DFT results

[DFT (r2SCAN)] gallium zinc oxide (amorphous, 1 Ga per 1 Zn), O atom (bonded to 1 Ga and 2 Zn; 3.27 Å from the defect) at an O vacancy with one H 4.0 Å away (charge -1; as H on metal; the missing O was bonded to 2 Ga and 2 Zn; the metals nearest to the vacant site are Ga at 1.3 Å, Zn at 1.8 Å, Zn at 2.1 Å, Zn at 3.2 Å and Zn at 3.4 Å) (remark: such values missed their lab check; a learned potential made the glass; metals trap two of the electrons): nuclear quadrupole coupling constant C_Q of ¹⁷O = 4.04 MHz, EFG asymmetry parameter η = 0.41